{"formula": "AuYCaSi3", "sg": "#69", "xc": "r²SCAN", "C44 [GPa]": 50.4, "C55 [GPa]": 69.7, "C66 [GPa]": 48.5}
{"formula": "GaPtRhMn", "sg": "#47", "xc": "r²SCAN", "dNN(Mn–Pt) [angstrom]": 2.65, "dNN(Rh–Ga) [angstrom]": 2.65}
{"formula": "Al2PtNi", "sg": "#123", "xc": "r²SCAN", "spectral reflectance R(λ) at 450 nm [%]": 45, "spectral reflectance R(λ) at 550 nm [%]": 52, "spectral reflectance R(λ) at 633 nm [%]": 46, "spectral reflectance R(λ) at 650 nm [%]": 43}
{"formula": "Ga4Sc3", "sg": "#71", "xc": "r²SCAN", "Sc 3d PDOS at EF (states/eV/Sc atom)": 0.79, "Ga 4s PDOS at EF (states/eV/Ga atom)": 0.015, "Ga 4p PDOS at EF (states/eV/Ga atom)": 0.20}
{"formula": "filled skutterudite Os4LaP12", "xc": "r²SCAN", "ε2 at 0.5 eV excluding the intraband (Drude) term": 20, "ε2 at 0.75 eV excluding the intraband (Drude) term": 7.5, "ε2 at 1 eV excluding the intraband (Drude) term": 5.3, "ε2 at 1.25 eV excluding the intraband (Drude) term": 4.2, "ε2 at 1.5 eV excluding the intraband (Drude) term": 2.7, "ε2 at 2 eV excluding the intraband (Drude) term": 6.6}
{"formula": "GaCuHfGe", "sg": "#129", "xc": "r²SCAN", "average QTAIM atomic volume of Hf [Å^3]": 14.3, "average QTAIM atomic volume of Cu [Å^3]": 12.9, "average QTAIM atomic volume of Ga [Å^3]": 18.5, "average QTAIM atomic volume of Ge [Å^3]": 18.9}
{"formula": "W3VTa2", "sg": "#123", "xc": "r²SCAN", "average Bader charge of Ta [e]": 0.67, "average Bader charge of V [e]": 0.77, "average Bader charge of W [e]": -0.70}
{"formula": "Zr8Co2C", "sg": "C2/m", "xc": "r²SCAN", "color coordinate L*": 78, "CIELAB a* (+ red, − green)": 0.00, "CIELAB yellow-blue coordinate b*": 2, "C*ab": 2}
{"formula": "Co2CeGeN", "sg": "#63", "xc": "r²SCAN", "dNN(Co–N) [angstrom]": 1.83, "dNN(Co–Ge) [angstrom]": 2.39, "dNN(Ce–N) [angstrom]": 2.56}
{"formula": "Ni14FeW", "sg": "#123", "xc": "r²SCAN", "Vzz at the W nucleus [×10²¹ V/m²]": -2.23, "tungsten electric field gradient (EFG) asymmetry parameter": 0.00, "Vzz at the Fe nucleus [×10²¹ V/m²]": -0.77, "iron electric field gradient (EFG) asymmetry parameter": 0.00}
{"formula": "PtCaBa2O6", "sg": "#225", "xc": "r²SCAN", "magnetic Curie temperature [K]": 232, "MFA critical temperature Tc [K]": 301, "TCW [K]": 301, "spin wave (SW) bandwidth WSW [meV]": 113}
{"formula": "V2NiRh", "sg": "I4/mmm", "xc": "r²SCAN", "spectral reflectance R(λ) at 450 nm [%]": 61, "spectral reflectance R(λ) at 550 nm [%]": 66, "spectral reflectance R(λ) at 633 nm [%]": 67, "spectral reflectance R(λ) at 650 nm [%]": 67}
{"formula": "WMgYNaO6", "sg": "#4", "xc": "r²SCAN", "dNN(W–O) [angstrom]": 1.82, "dNN(Mg–O) [angstrom]": 2.05, "dNN(Y–O) [angstrom]": 2.25, "dNN(Na–O) [angstrom]": 2.30}
{"formula": "GaAuNb4C2", "sg": "#187", "xc": "r²SCAN", "Ga 4p PDOS per atom integrated over occupied states": 2.1, "centre of gravity of the occupied Ga 4p states with respect to the Fermi energy [eV]": -2.93, "C 2p PDOS per atom integrated over occupied states": 3.1, "centre of gravity of the occupied C 2p states with respect to the Fermi energy [eV]": -4.69}
{"formula": "Cu4Se3Br", "sg": "Pmn21", "xc": "r²SCAN", "Cu 3d PDOS per atom integrated over occupied states": 9.6, "centre of gravity of the occupied Cu 3d states with respect to the Fermi energy [eV]": -2.33, "Se 4p PDOS per atom integrated over occupied states": 4.8, "centre of gravity of the occupied Se 4p states with respect to the Fermi energy [eV]": -3.20, "Br 4p PDOS per atom integrated over occupied states": 5.5, "centre of gravity of the occupied Br 4p states with respect to the Fermi energy [eV]": -3.97}
{"formula": "Cu3Rb7O8", "sg": "#1", "xc": "r²SCAN", "energy spacing of the two uppermost valence bands [eV]": 0.02}
{"formula": "ordered VW0.5Mo0.5", "sg": "#123", "xc": "r²SCAN", "Re εr at 633 nm wavelength": -0.29, "imaginary permittivity ε″ at 633 nm": 27}
{"formula": "Cu2Y2O2SeS", "sg": "#99", "xc": "r²SCAN shifted to the HSE06 gap", "theoretical absorption edge offset above Eg [eV]": 0.05, "direct absorption onset at α = 10 μm⁻¹ [eV]": 3.51, "direct contribution to the absorption coefficient at 589 nm [per μm]": 0.00, "ideal solar cell efficiency for a 0.5 μm thick absorber with direct absorption only [%]": 10.1}
{"formula": "NiNb4Si", "sg": "#97", "xc": "r²SCAN", "Nb 4d PDOS at EF (states/eV/Nb atom)": 0.88, "Ni 3d PDOS at EF (states/eV/Ni atom)": 0.65, "Si 3p PDOS at EF (states/eV/Si atom)": 0.11}
{"formula": "CoIrCuSi", "sg": "F-43m", "xc": "r²SCAN", "cell volume per atom [Å³ per atom]": 12}
{"formula": "Au3AgBa2Ge4", "sg": "#115", "xc": "r²SCAN", "ε2 at 0.5 eV excluding the intraband (Drude) term": 61, "ε2 at 0.75 eV excluding the intraband (Drude) term": 36, "ε2 at 1 eV excluding the intraband (Drude) term": 20, "ε2 at 1.25 eV excluding the intraband (Drude) term": 21, "ε2 at 1.5 eV excluding the intraband (Drude) term": 18, "ε2 at 2 eV excluding the intraband (Drude) term": 12}
{"formula": "ScAlSi", "sg": "Pnma", "xc": "r²SCAN", "intraband plasma frequency [eV]": 2.94, "rms electron group velocity at EF [×10⁵ m/s]": 4.39, "interconnect figure of merit ρλ [×10⁻¹⁶ Ω m²]": 27.5, "lowest Drude plasma frequency [eV]": 2.39, "maximum plasma frequency [eV]": 3.40, "product of resistivity and electron mean free path along the most favourable axis [×10⁻¹⁶ Ω m²]": 22.2}
{"formula": "Zn8Rh3Ca3", "sg": "#71", "xc": "r²SCAN", "ρλ along the worst axis [×10⁻¹⁶ Ω m²]": 42.7}
{"formula": "ordered Sc0.125Al0.875N", "sg": "#8", "xc": "GW (G0W0@r²SCAN)", "theoretical band gap [eV]": 6.0}